First-principles data

According to DFT (r2SCAN), YPtP in P6$_{3}$/mmc has an electron occupation of the 4d subshell per yttrium atom of 2.0, an occupied Y 4d band centre relative to E$_{F}$ of -3.28 eV, an electron occupation of the 5d subshell per platinum atom of 8.9, an occupied Pt 5d band centre relative to E$_{F}$ of -4.08 eV, an electron occupation of the 3p subshell per phosphorus atom of 3.8 and an occupied P 3p band centre relative to E$_{F}$ of -4.22 eV.